Task: estimate the optB88-vdW result for cubic Ti3Ge (Pm-3n).
Answer: formation energy -0.42 eV/atom

Q: What does RPA@r²SCAN give for rhombohedral TaWCSi (R3m)?
A: The formation energy is -0.12 eV/atom.